Compound; Space group; Case; Functional; Result
FeSb2 (iron diantimonide); Pnnm; (010) facet, 16.1 Å thick film; DFT-PBEsol; "mean distance to the nearest neighbour 2.525 Å; distance between the film's outermost nuclei 14.92 Å; shortest distance between two atoms 2.514 Å"
GaSiO3(10-11) surface; P-31m; 10.1 Å thick film; hybrid DFT (HSE06); "mean distance to the nearest neighbour 1.758 Å; distance between the film's outermost nuclei 9.052 Å; shortest distance between two atoms 1.673 Å"
Li2Ba2SbBi(11-20) surface; P-6m2; 7.4 Å thick film; hybrid DFT (HSE06); "mean distance to the nearest neighbour 2.953 Å; distance between the film's outermost nuclei 5.039 Å; shortest distance between two atoms 2.623 Å"
Pd2PtCo3; -; thin film exposing the (100) face, ~11 Å thick, indexed on the ordered crystal's axes, outermost Pd replaced by Cu; DFT-PBEsol; "mean distance to the nearest neighbour 2.450 Å; height between the outermost atoms 8.961 Å; distance from a replaced site to the nearest atom of the rest of the film 2.414 Å"
NbTbBa2O6(100) surface; I4/m; 8.9 Å thick film; DFT-PBEsol; "mean distance to the nearest neighbour 2.100 Å; distance between the film's outermost nuclei 8.034 Å; shortest distance between two atoms 1.837 Å"
AlGaPSb(010) surface; Cm; 8.2 Å thick film; hybrid DFT (HSE06); "mean distance to the nearest neighbour 2.416 Å; distance between the film's outermost nuclei 7.163 Å; shortest distance between two atoms 2.307 Å"
Cd2SSe(110) surface; I-42d; 4.2 Å thick film; hybrid DFT (HSE06); "mean distance to the nearest neighbour 2.493 Å; distance between the film's outermost nuclei 2.689 Å; shortest distance between two atoms 2.459 Å"
Al5PAsSb3(010) surface; Imm2; 8.4 Å thick film; hybrid DFT (HSE06); "mean distance to the nearest neighbour 2.519 Å; distance between the film's outermost nuclei 7.348 Å; shortest distance between two atoms 2.341 Å"
CaRh2Ge2; I4/mmm; (100) surface, 4.1 Å film; DFT (r2SCAN); "mean distance to the nearest neighbour 2.496 Å; distance between the film's outermost nuclei 2.446 Å; shortest distance between two atoms 2.378 Å"
GaZn2La3(100) surface; Cmmm; 10.5 Å thick film; DFT (r2SCAN); "mean distance to the nearest neighbour 3.162 Å; distance between the film's outermost nuclei 8.132 Å; shortest distance between two atoms 3.102 Å"
MnFe3Ni2; P4mm; (110) surface, 4.0 Å film; DFT-PBEsol; "mean distance to the nearest neighbour 2.338 Å; distance between the film's outermost nuclei 2.099 Å; shortest distance between two atoms 2.298 Å"
Sn2Ca6O(10-10) surface; P-3m1; 11.9 Å thick film; DFT (r2SCAN); "mean distance to the nearest neighbour 2.619 Å; distance between the film's outermost nuclei 10.01 Å; shortest distance between two atoms 2.335 Å"
Bi4Y5S(001) surface; I4/m; 6.1 Å thick film; DFT (r2SCAN); "mean distance to the nearest neighbour 2.980 Å; distance between the film's outermost nuclei 3.757 Å; shortest distance between two atoms 2.720 Å"
Ni2Co2Fe(10-11) surface; R-3m; 8.5 Å thick film; DFT-PBEsol; "mean distance to the nearest neighbour 2.400 Å; distance between the film's outermost nuclei 7.845 Å; shortest distance between two atoms 2.354 Å"
KCl2(010) surface; C2/m; 8.7 Å thick film; hybrid DFT (HSE06); "mean distance to the nearest neighbour 2.611 Å; distance between the film's outermost nuclei 6.898 Å; shortest distance between two atoms 2.012 Å"
Zr3Ti2Zn; -; (110) film, about 9 Å thick, with Hf for the outermost Ti; DFT-PBEsol; "mean distance to the nearest neighbour 2.893 Å; height between the outermost atoms 6.517 Å; distance from a replaced site to the nearest atom of the rest of the film 2.915 Å"
Zr2InAl; I-4m2; (100) surface, 6.2 Å film; DFT (r2SCAN); "mean distance to the nearest neighbour 2.925 Å; distance between the film's outermost nuclei 4.319 Å; shortest distance between two atoms 2.869 Å"
Co2Sc7S2(010) surface; Imm2; 13.5 Å thick film; DFT (r2SCAN); "mean distance to the nearest neighbour 2.535 Å; distance between the film's outermost nuclei 12.21 Å; shortest distance between two atoms 2.398 Å"
TbLiSe2(11-20) surface; R-3m; 6.0 Å thick film; DFT-PBEsol; "mean distance to the nearest neighbour 2.692 Å; distance between the film's outermost nuclei 4.073 Å; shortest distance between two atoms 2.556 Å"
In2Pd7Ba3(100) surface; C2/m; 9.4 Å thick film; DFT (r2SCAN); "mean distance to the nearest neighbour 2.831 Å; distance between the film's outermost nuclei 8.416 Å; shortest distance between two atoms 2.670 Å"
SnCdPb2Se4(11-20) surface; R3m; 10.5 Å thick film; hybrid DFT (HSE06); "mean distance to the nearest neighbour 2.745 Å; distance between the film's outermost nuclei 8.997 Å; shortest distance between two atoms 2.547 Å"
AuCo2V2(100) surface; P4/mbm; 10.2 Å thick film; DFT-PBEsol; "mean distance to the nearest neighbour 2.411 Å; distance between the film's outermost nuclei 8.684 Å; shortest distance between two atoms 2.296 Å"
Ga4La9(101) surface; I4/m; 4.7 Å thick film; DFT (r2SCAN); "mean distance to the nearest neighbour 3.035 Å; distance between the film's outermost nuclei 3.796 Å; shortest distance between two atoms 2.963 Å"
Al12Re(001) surface; Im-3; 7.5 Å thick film; DFT (r2SCAN); "mean distance to the nearest neighbour 2.643 Å; distance between the film's outermost nuclei 6.248 Å; shortest distance between two atoms 2.593 Å"
Zn4HgS3Te2(11-20) surface; R3m; 6.1 Å thick film; DFT (r2SCAN); "mean distance to the nearest neighbour 2.367 Å; distance between the film's outermost nuclei 4.747 Å; shortest distance between two atoms 2.247 Å"
Nb2TaSi2(100) surface; P4/mbm; 10.0 Å thick film; DFT (r2SCAN); "mean distance to the nearest neighbour 2.534 Å; distance between the film's outermost nuclei 8.580 Å; shortest distance between two atoms 2.415 Å"
Bi2SnIn2Ca(110) surface; Pmc2_1; 8.5 Å thick film; DFT-PBEsol; "mean distance to the nearest neighbour 3.068 Å; distance between the film's outermost nuclei 8.635 Å; shortest distance between two atoms 2.997 Å"
Na2CN2 (disodium cyanamide); C2/m; (100) facet, 11.8 Å thick film; hybrid DFT (HSE06); "mean distance to the nearest neighbour 1.699 Å; distance between the film's outermost nuclei 11.05 Å; shortest distance between two atoms 1.226 Å"
Ni5Ta(110) surface; C2/m; 12.8 Å thick film; DFT (r2SCAN); "mean distance to the nearest neighbour 2.457 Å; distance between the film's outermost nuclei 11.58 Å; shortest distance between two atoms 2.390 Å"
AlGaGe(110) surface; F-43m; 4.4 Å thick film; DFT (r2SCAN); "mean distance to the nearest neighbour 2.621 Å; distance between the film's outermost nuclei 2.403 Å; shortest distance between two atoms 2.605 Å"
AlZnZr2(010) surface; Amm2; 10.1 Å thick film; DFT (r2SCAN); "mean distance to the nearest neighbour 2.680 Å; distance between the film's outermost nuclei 8.165 Å; shortest distance between two atoms 2.531 Å"
Ti5Mo3; P4/mmm; (110) surface, 11.2 Å film; DFT (r2SCAN); "mean distance to the nearest neighbour 2.596 Å; distance between the film's outermost nuclei 8.957 Å; shortest distance between two atoms 2.554 Å"